Computed values

| Crystal | Case | Functional | Remark | Result |
|---|---|---|---|---|
| gaseous HfF2(NH2) | name: amidodifluorohafnium | binary-encounter-Bethe (BEB) theory on G0W0 levels//ωB97X-D3(BJ) | not checked against measurements | total electron ionization cross section at 8 eV 0.124 Å²; total electron ionization cross section at 10 eV 0.469 Å²; total electron ionization cross section at 12 eV 0.916 Å²; total electron ionization cross section at 15 eV 1.64 Å²; total electron ionization cross section at 20 eV 3.56 Å²; total electron ionization cross section at 30 eV 6.25 Å² |
| gaseous Ta(O)H | name: hydridooxotantalum | binary-encounter-Bethe (BEB) theory on G0W0 levels//ωB97X-D3(BJ) | not checked against measurements; a ground state's spin is unsure | total electron ionization cross section at 8 eV 0.0187 Å²; total electron ionization cross section at 10 eV 0.496 Å²; total electron ionization cross section at 12 eV 1.03 Å²; total electron ionization cross section at 15 eV 2.41 Å²; total electron ionization cross section at 20 eV 4.26 Å²; total electron ionization cross section at 30 eV 6.31 Å² |
| gaseous Cu(NHMe) | name: (methylamido)copper | binary-encounter-Bethe (BEB) theory on G0W0 levels//ωB97X-D3(BJ) | not checked against measurements | total electron ionization cross section at 8 eV 0.0613 Å²; total electron ionization cross section at 10 eV 0.434 Å²; total electron ionization cross section at 12 eV 1.03 Å²; total electron ionization cross section at 15 eV 2.11 Å²; total electron ionization cross section at 20 eV 4.09 Å²; total electron ionization cross section at 30 eV 6.86 Å² |
| gaseous Ti(NEtMe)4 | name: tetrakis(ethylmethylamido)titanium | binary-encounter-Bethe (BEB) theory on G0W0 levels//ωB97X-D3(BJ) | not checked against measurements | total electron ionization cross section at 8 eV 0.151 Å²; total electron ionization cross section at 10 eV 1.57 Å²; total electron ionization cross section at 12 eV 3.47 Å²; total electron ionization cross section at 15 eV 8.70 Å²; total electron ionization cross section at 20 eV 20.2 Å²; total electron ionization cross section at 30 eV 36.6 Å² |
| gaseous Mo(EtCp)(NO) | name: (ethylcyclopentadienyl)(nitrosyl)molybdenum | binary-encounter-Bethe (BEB) theory on G0W0 levels//ωB97X-D3(BJ) | not checked against measurements; a ground state's spin is unsure | total electron ionization cross section at 8 eV 0.362 Å²; total electron ionization cross section at 10 eV 1.68 Å²; total electron ionization cross section at 12 eV 3.31 Å²; total electron ionization cross section at 15 eV 6.33 Å²; total electron ionization cross section at 20 eV 12.1 Å²; total electron ionization cross section at 30 eV 20.3 Å² |
| gaseous Al(SiH3)2 | name: bis(silyl)aluminium | binary-encounter-Bethe (BEB) theory on G0W0 levels//ωB97X-D3(BJ) | not checked against measurements | total electron ionization cross section at 8 eV 0.121 Å²; total electron ionization cross section at 10 eV 0.763 Å²; total electron ionization cross section at 12 eV 1.66 Å²; total electron ionization cross section at 15 eV 4.18 Å²; total electron ionization cross section at 20 eV 7.91 Å²; total electron ionization cross section at 30 eV 12.1 Å² |
| gaseous MnCp(CO)(CNMe) | name: carbonyl(cyclopentadienyl)(methyl isocyanide)manganese | binary-encounter-Bethe (BEB) theory on G0W0 levels//ωB97X-D3(BJ) | not checked against measurements; a ground state's spin is unsure | total electron ionization cross section at 8 eV 0.494 Å²; total electron ionization cross section at 10 eV 1.55 Å²; total electron ionization cross section at 12 eV 2.73 Å²; total electron ionization cross section at 15 eV 5.35 Å²; total electron ionization cross section at 20 eV 10.7 Å²; total electron ionization cross section at 30 eV 18.8 Å² |
| gaseous ZrCl(OH) | name: chloro(hydroxo)zirconium | binary-encounter-Bethe (BEB) theory on G0W0 levels//ωB97X-D3(BJ) | not checked against measurements; a ground state's spin is unsure | total electron ionization cross section at 8 eV 0.293 Å²; total electron ionization cross section at 10 eV 0.962 Å²; total electron ionization cross section at 12 eV 1.64 Å²; total electron ionization cross section at 15 eV 3.48 Å²; total electron ionization cross section at 20 eV 6.00 Å²; total electron ionization cross section at 30 eV 8.95 Å² |
| gaseous PbH | name: lead monohydride | binary-encounter-Bethe (BEB) theory on G0W0 levels//ωB97X-D3(BJ) | not checked against measurements; too low, as an outer core shell is left out | total electron ionization cross section at 8 eV 0.384 Å²; total electron ionization cross section at 10 eV 1.12 Å²; total electron ionization cross section at 12 eV 2.09 Å²; total electron ionization cross section at 15 eV 3.20 Å²; total electron ionization cross section at 20 eV 4.55 Å²; total electron ionization cross section at 30 eV 5.77 Å² |
| gaseous AlCl(NH3) | name: amminechloroaluminium | binary-encounter-Bethe (BEB) theory on G0W0 levels//ωB97X-D3(BJ) | not checked against measurements | total electron ionization cross section at 8 eV 0.102 Å²; total electron ionization cross section at 10 eV 0.900 Å²; total electron ionization cross section at 12 eV 1.84 Å²; total electron ionization cross section at 15 eV 3.61 Å²; total electron ionization cross section at 20 eV 6.06 Å²; total electron ionization cross section at 30 eV 9.04 Å² |
| gaseous Co(CO)2(NO)(SMe2) | name: dicarbonyl(dimethyl sulfide)(nitrosyl)cobalt | binary-encounter-Bethe (BEB) theory on Hartree-Fock orbitals with an ωB97M-V threshold | not checked against measurements; its ionization threshold is unsure; Hartree-Fock's electronic state differs from DFT's, so it's rougher; spin-contaminated | total electron ionization cross section at 8 eV 0.0699 Å²; total electron ionization cross section at 10 eV 0.414 Å²; total electron ionization cross section at 12 eV 0.982 Å²; total electron ionization cross section at 15 eV 2.06 Å²; total electron ionization cross section at 20 eV 4.90 Å²; total electron ionization cross section at 30 eV 10.6 Å² |
| gaseous Ag(N2) | name: (dinitrogen)silver | binary-encounter-Bethe (BEB) theory on G0W0 levels//ωB97X-D3(BJ) | not checked against measurements | total electron ionization cross section at 8 eV 0.213 Å²; total electron ionization cross section at 10 eV 0.712 Å²; total electron ionization cross section at 12 eV 1.11 Å²; total electron ionization cross section at 15 eV 2.15 Å²; total electron ionization cross section at 20 eV 3.86 Å²; total electron ionization cross section at 30 eV 6.36 Å² |
| gaseous P(NMe2)3 | name: tris(dimethylamino)phosphine | binary-encounter-Bethe (BEB) theory on G0W0 levels//ωB97X-D3(BJ) | not checked against measurements | total electron ionization cross section at 8 eV 0.0456 Å²; total electron ionization cross section at 10 eV 0.959 Å²; total electron ionization cross section at 12 eV 2.22 Å²; total electron ionization cross section at 15 eV 4.98 Å²; total electron ionization cross section at 20 eV 11.5 Å²; total electron ionization cross section at 30 eV 20.9 Å² |
| gaseous TiCp2 | name: bis(cyclopentadienyl)titanium | binary-encounter-Bethe (BEB) theory on Hartree-Fock orbitals with an ωB97M-V threshold | not checked against measurements | total electron ionization cross section at 8 eV 0.213 Å²; total electron ionization cross section at 10 eV 1.29 Å²; total electron ionization cross section at 12 eV 3.01 Å²; total electron ionization cross section at 15 eV 5.46 Å²; total electron ionization cross section at 20 eV 10.6 Å²; total electron ionization cross section at 30 eV 18.2 Å² |
| gaseous Cr(C2Me2)(CO)4 | name: (2-butyne)tetracarbonylchromium | binary-encounter-Bethe (BEB) theory on G0W0 levels//ωB97X-D3(BJ) | not checked against measurements | total electron ionization cross section at 8 eV 0.0571 Å²; total electron ionization cross section at 10 eV 0.592 Å²; total electron ionization cross section at 12 eV 1.55 Å²; total electron ionization cross section at 15 eV 3.12 Å²; total electron ionization cross section at 20 eV 8.25 Å²; total electron ionization cross section at 30 eV 16.5 Å² |
| gaseous HfCp | name: (cyclopentadienyl)hafnium | binary-encounter-Bethe (BEB) theory on Hartree-Fock orbitals with an ωB97M-V threshold | not checked against measurements; its ionization threshold is unsure | total electron ionization cross section at 8 eV 1.64 Å²; total electron ionization cross section at 10 eV 3.27 Å²; total electron ionization cross section at 12 eV 5.05 Å² |